Simulation summary

Within PET-OMat-S (machine-learned potential), IrRu$_{2}$NbO$_{8}$ [Cmm2] (remark: without LO-TO splitting) is found to have a highest zone-center phonon frequency of 732 cm-1.